First-principles data

Calculations on YPd$_{5}$Al$_{4}$ (P4/mmm) (ε_[100] = +0.75%, uniaxial) with HISS (remark: doubtful) yield an electronic DOS in a window of about ±0.2 eV centered on the Fermi energy of 0.296 states/eV per atom.

With HSE06, we obtain for bcc Ag ([001] axis strained by +3.6%, remaining dimensions unchanged) an electronic DOS in a window of about ±0.2 eV centered on the Fermi energy of 0.244 states/eV per atom and a mean Fermi velocity ⟨v$_{F}$⟩ of 16.20 10⁵ m/s.

With r2SCAN, we obtain for Ru$_{2}$IrO$_{6}$ (P$\bar{3}$m1) (ε$_{biax}$ = +1.6% in the (0001) plane) an electronic DOS in a window of about ±0.2 eV centered on the Fermi energy of 0.320 states/eV per atom and a half-trace of the in-plane stress tensor (compression negative) of 8.177 GPa.

With r2SCAN, we obtain for Sc$_{4}$InC$_{2}$Pb (P$\bar{6}$m2) an electronic DOS in a window of about ±0.2 eV centered on the Fermi energy of 0.330 states/eV per atom, a polycrystalline shear modulus in the Voigt-Reuss-Hill approximation of 61.70 GPa, an E$_{Hill}$ of 151.5 GPa, an elastic stiffness coefficient c$_{11}$ of 190.9 GPa, an elastic stiffness coefficient c$_{12}$ of 62.00 GPa and an elastic stiffness coefficient c$_{13}$ of 37.53 GPa.

Calculations on CaCrF6 (Fm-3m) (on the lattice of CaTiF6) with OFR2 yield an electronic DOS in a window of about ±0.2 eV centered on the Fermi energy of 0.939 states/eV per atom, a spin polarization near E$_{F}$ of 100 % and a largest local spin magnetic moment μ$_{spin}$ of 1.928 μB.

With PBEsol, we obtain for FePt5 (C2/m) (-2% biaxial strain in the (100) plane) an electronic DOS in a window of about ±0.2 eV centered on the Fermi energy of 0.991 states/eV per atom, a spin polarization near E$_{F}$ of -10.61 %, a largest local spin magnetic moment μ$_{spin}$ of 3.102 μB, a strain energy of 12.73 meV/atom and a half-trace of the in-plane stress tensor (compression negative) of -7.487 GPa.

With PBEsol, we obtain for MgMoF$_{6}$ (Fm$\bar{3}$m) an electronic DOS in a window of about ±0.2 eV centered on the Fermi energy of 0.861 states/eV per atom, a spin polarization near E$_{F}$ of 100 % and a largest local spin magnetic moment μ$_{spin}$ of 1.689 μB.

With PBEsol, we obtain for Ir$_{2}$NiCu$_{2}$Al$_{5}$ (Cm) an electronic DOS in a window of about ±0.2 eV centered on the Fermi energy of 0.400 states/eV per atom.